Crystal  Case  Functional  Remark  Net s spin on the atom (in its PAW sphere) [electrons]  Net p spin on the atom (in its PAW sphere) [electrons]  Net d spin on the atom (in its PAW sphere) [electrons]
a-InGaZnO4 (cooling rate 3 K/ps)  Zn atom (neighbours O at 2.01, 2.01, 2.05 and 2.12 Å; nearest metal Ga at 2.68 Å; 2.0 Å from the defect) at an O vacancy (charge +1; the missing O was bonded to 2 Ga and 1 Zn; nearest metals Ga at 1.8 Å, Zn at 2.0 Å, Ga at 2.6 Å, Ga at 3.0 Å and Zn at 3.5 Å)  r2SCAN  a learned potential made the glass; this form is never the stable one in HSE06  0.009  0.012  0.005